Calculated properties

| formula | space group | system | method | remark | result |
|---|---|---|---|---|---|
| monoclinic HfSnGe3SiN8 | Pm, #6 | - | PET-MAD-S 1.6 (machine-learned potential) | - | highest Γ-point phonon frequency of the simulation cell 941.8 cm-1; energy of mixing ΔE_mix (reference states: Sn2Ge3SiN8 and Hf2Ge3SiN8, both in space group Pm) 1.690 meV atom⁻¹ |
| zinc-blende SiGe | - | - | r²SCAN | - | highest Γ-point phonon frequency of the simulation cell 418.2 cm-1 |
| monoclinic Sb2NbVO10 | Pm, #6 | - | PET-MAD-S 1.6 (machine-learned potential) | - | highest Γ-point phonon frequency of the simulation cell 952.1 cm-1 |
| AlN (aluminum nitride) | - | 2D sheet | revPBE | - | highest Γ-point phonon frequency of the simulation cell 855.6 cm-1 |
| trigonal Cs2MgCdBr6 | P-3m1, #164 | - | r²SCAN | - | highest Γ-point phonon frequency of the simulation cell 261.5 cm-1; energy of mixing ΔE_mix (reference states: CsCdBr3 and CsMgBr3, both in space group P63/mmc) 2.825 meV atom⁻¹ |
| hexagonal CaHgP | P-62m, #189 | - | PET-OMAD-S (machine-learned potential) | - | highest Γ-point phonon frequency of the simulation cell 208.6 cm-1 |
| Bi2Sb2Se2STe3 | - | 2D sheet | MACE-MPA-0+D3(BJ) (machine-learned potential) | - | highest Γ-point phonon frequency of the simulation cell 240.2 cm-1; mixing enthalpy ΔH_mix with respect to Bi2Sb2Se3Te3 and Bi2Sb2S3Te3 in the same 2D structure -1.606 meV atom⁻¹ |
| cubic SnSi7 | P-43m, #215 | - | GGA-PBE | - | highest Γ-point phonon frequency of the simulation cell 469.3 cm-1; mixing energy relative to Si and Sn in the Fd-3m structure 80.74 meV atom⁻¹ |
| rock-salt potassium bromide | Fm-3m, #225 | - | GGA-PBEsol | - | highest Γ-point phonon frequency of the simulation cell 121.7 cm-1 |
| cubic Sr2TiSnO6 | Fm-3m, #225 | - | GGA-PBE | - | highest Γ-point phonon frequency of the simulation cell 792.0 cm-1 |
| cubic Zn3CdTe4 | P-43m, #215 | - | PET-MAD-S 1.6 (machine-learned potential) | - | highest Γ-point phonon frequency of the simulation cell 174.1 cm-1; energy of mixing ΔE_mix (reference states: CdTe and ZnTe, both in space group F-43m) 10.36 meV atom⁻¹ |
| Si3GeC4 | P-43m | - | GGA-PBE | - | highest Γ-point phonon frequency of the simulation cell 789.1 cm-1; energy of mixing ΔE_mix (reference states: SiC and GeC, both in space group F-43m) 6.701 meV atom⁻¹ |
| monoclinic BaSrPb2S4O16 | Pm, #6 | - | MACE-MPA-0 (machine-learned potential) | - | highest Γ-point phonon frequency of the simulation cell 1153 cm-1; energy of mixing ΔE_mix (reference states: BaPbS2O8 and SrPbS2O8, both in space group Pmc21) 0.193 meV atom⁻¹ |
| trigonal TiGe3O8 | P3m1, #156 | - | GGA-PBEsol | - | highest Γ-point phonon frequency of the simulation cell 1059 cm-1 |
| TaPtS4 | - | 2D sheet | GGA-PBE | - | highest Γ-point phonon frequency of the simulation cell 339.3 cm-1 |
| AlGaAs2 | Cm | - | GGA-PBEsol | - | highest Γ-point phonon frequency of the simulation cell 357.9 cm-1 |
| Bi2Sb2SeTe4S | - | 2D sheet | PET-OMAD-S (machine-learned potential) | - | highest Γ-point phonon frequency of the simulation cell 231.9 cm-1; mixing enthalpy ΔH_mix with respect to Bi2Sb2SeTe5 and Bi2Sb2SeS5 in the same 2D structure 13.01 meV atom⁻¹ |
| orthorhombic HfZrSi2S2 | Imma, #74 | - | GGA-PBE | - | highest Γ-point phonon frequency of the simulation cell 405.0 cm-1; energy of mixing ΔE_mix (reference states: ZrSiS and HfSiS, both in space group P4/nmm) -0.185 meV atom⁻¹ |
| tetragonal Ba4Pd8P3NSb4 | I4mm, #107 | - | PET-OMat-S (machine-learned potential) | doubtful: it relaxed to a cell whose proportions differ from the given one's by over 8% | highest Γ-point phonon frequency of the simulation cell 272.0 cm-1; energy of mixing ΔE_mix (reference states: BaPd2PSb and BaPd2NSb, both in space group P4mm) 13.20 meV atom⁻¹ |
| orthorhombic NaAuCu2Hg2I8 | F222, #22 | - | MACE-MPA-0 (machine-learned potential) | - | highest Γ-point phonon frequency of the simulation cell 172.6 cm-1; energy of mixing ΔE_mix (reference states: AuCuHgI4 and NaCuHgI4, both in space group P222) 2.984 meV atom⁻¹ |
| tetragonal PbTiO3 (lead titanate) | I4/mcm, #140 | - | GGA-PBEsol | - | highest Γ-point phonon frequency of the simulation cell 788.7 cm-1 |
| antiperovskite Ca3PbO | Pm-3m | - | MACE-MPA-0 (machine-learned potential) | - | highest Γ-point phonon frequency of the simulation cell 250.3 cm-1 |
| orthorhombic CsRb3Pd2Bi2As2 | Amm2, #38 | - | SevenNet-l3i5 (machine-learned potential) | - | highest Γ-point phonon frequency of the simulation cell 278.7 cm-1 |
| half-Heusler LuAuSn | - | - | GGA-PBE | - | highest Γ-point phonon frequency of the simulation cell 150.8 cm-1 |